First-principles data

| compound | symmetry | system | theory | remark | result |
|---|---|---|---|---|---|
| Ba3TiS5 | I4/mcm | K at the Ba position (K(Ba)), site multiplicity 8, Wyckoff letter h, frac. coords 0.16 0.66 0 | HSE06 | - | E(+/-) - E_VBM 0.35 eV; E_CBM - E(+/-) 1.86 eV |
| Lu3B5O12 | Pmna | Cl on O's site, site 4h at 0 0.24 0.07 | r²SCAN with HSE06 band edges | - | E(+/-) - E_VBM 5.84 eV; E_CBM - E(+/-) 1.33 eV |
| m-HfO2 | - | complex formed by Si at the Hf position and N in an interstitial position (Si(Hf)–N(i)) | PBE0 | the host may rearrange around Si_Hf–N_i(-3) | E(-/3-) - E_VBM 4.04 eV |
| ZnInGeAs3 | Cm | Ge-on-In antisite (Ge(In)) | HSE06 | - | E(+/0) - E_VBM 0.30 eV; E_CBM - E(+/0) 0.00 eV |
| La2Zn2O5 | Pnma | Zn self-interstitial (Zn(i)) | r²SCAN with HSE06 band edges | further charges may be stable | E(2+/0) - E_VBM 2.29 eV; E_CBM - E(2+/0) 1.11 eV |
| SrTiN2 | P4/nmm | Nb at the Ti position (Nb(Ti)) | r²SCAN with HSE06 band edges | further charges may be stable | E(+/0) - E_VBM 1.95 eV; E_CBM - E(+/0) 0.01 eV |
| beta-Si3N4 | - | complex formed by P at the Si position and Ti at the Si position (P(Si)–Ti(Si)) | r²SCAN | some electrons of P_Si–Ti_Si(-3) may be the host's own; some electrons of P_Si–Ti_Si(-4) may be the host's own; P_Si–Ti_Si(-4) may not be converged | E(3-/4-) - E_VBM 5.04 eV |
| CaY2ZrO6 | R3 | Co on Zr's site | r²SCAN with HSE06 band edges | further charges may be stable | E(-/2-) - E_VBM 3.18 eV; E_CBM - E(-/2-) 3.05 eV; E(2-/3-) - E_VBM 5.47 eV; E_CBM - E(2-/3-) 0.76 eV |
| SrCa3Hf4O12 | Pm | N at the O position (N(O)), 2c site (0.69, 0.31, 0.66) | HSE06 | further charges may be stable | E(3+/2+) - E_VBM 1.49 eV; E_CBM - E(3+/2+) 4.58 eV; E(2+/0) - E_VBM 1.79 eV; E_CBM - E(2+/0) 4.28 eV; E(0/-) - E_VBM 2.26 eV; E_CBM - E(0/-) 3.81 eV |
| La3YO6 | R-3 | La-on-Y antisite (La(Y)), 3b (0, 0, 0.5) | r²SCAN with HSE06 band edges | - | E(0/-) - E_VBM 4.94 eV; E_CBM - E(0/-) 0.44 eV; E(-/2-) - E_VBM 5.34 eV; E_CBM - E(-/2-) 0.05 eV |
| NaRhZrO4 | Imma | N at the O position (N(O)), site multiplicity 8, Wyckoff letter h, frac. coords 0 0.05 0.25 | HSE06 | - | E(+/0) - E_VBM 0.18 eV; E_CBM - E(+/0) 2.90 eV; E(0/-) - E_VBM 1.63 eV; E_CBM - E(0/-) 1.45 eV |
| Zn3TeSe2 | Cc | H in an interstitial position (H(i)) | HSE06 | - | E(+/-) - E_VBM 1.38 eV; E_CBM - E(+/-) 0.89 eV |